[r²SCAN ΔSCF on r²SCAN+rVV10 geometries] hydroxylated (001) surface of monoclinic HfO2 with 7.6 bridging OH groups per nm², Hf atom (in C4H13HfN2O; bonded to 2 N and O, and to 3 O of the surface) of the adsorbed product of the step O-Hf(NMe2)3* + H2O → O-Hf(NMe2)2(OH)* + HNMe2 (earlier: Hf(NMe2)4 binds at O-H and loses NMe2 as HNMe2), at a coverage of 0.95/nm² (remark: not checked against measurements; the product may have lower forms; less sure for a transition metal in a compound): shift of the Hf 4f7/2 core-electron binding energy (CEBE) from that of Hf bonded to 4 N in an isolated Hf(NMe2)4 molecule = 0.59 eV, initial-state effect on the Hf 4f7/2 BE shift, referenced to Hf with 4 N neighbours in gas-phase tetrakis(dimethylamido)hafnium = 1.37 eV, final-state effect on the Hf 4f7/2 core-level binding-energy shift relative to Hf bonded to 4 N in gas-phase tetrakis(dimethylamido)hafnium (TDMAH) = -0.78 eV